Computed values

Crystal	System	Method	Upward displacement of the Mo atom at 13.99 fs [Å]	Upward displacement of the Mo atom at 27.19 fs [Å]	Upward displacement of the Mo atom at 42.59 fs [Å]	Upward displacement of the Mo atom at 60.19 fs [Å]	Upward displacement of the Mo atom at 79.99 fs [Å]	Upward displacement of the Mo atom at 106.39 fs [Å]
surface obtained by adding 1.2 H atoms per nm² to bare Mo(110)	recoil ejection of Mo from the surface, kick along the outward normal to the Mo atom, which has 10 Mo-Mo and 1 Mo-H bonds to the surface and lies 1.11 Å below the highest atom, 0.84 nm² cell at 0 K, one trajectory after a recoil of 7.981 eV	r2SCAN molecular dynamics	0.55	1.02	1.52	2.02	2.51	3.04